rev-vdW-DF2 predicts that a two-dimensional structure of NbSeTe [No. 186] (1L) has a formation energy per atom of -0.55 eV/atom.